Computed values

DFT-r2SCAN gives IrRh₂Mg₈ (C2/m, No. 12) a 44 component of the elastic stiffness tensor in Voigt notation of 39.8 GPa, a 55 component of the elastic stiffness tensor in Voigt notation of 16.8 GPa, a 66 component of the elastic stiffness tensor in Voigt notation of 50.9 GPa, a 15 component of the elastic stiffness tensor in Voigt notation of -13.7 GPa, a 25 component of the elastic stiffness tensor in Voigt notation of 14.2 GPa and a 35 component of the elastic stiffness tensor in Voigt notation of 0.8 GPa.

DFT-r2SCAN predicts that Ga₂ZnRh₂Mg (P3̄m1, No. 164) has an absolute value of eQV_zz/h at the gallium nucleus of 8.60 MHz and a highest NQR transition frequency for Ga of 4.30 MHz.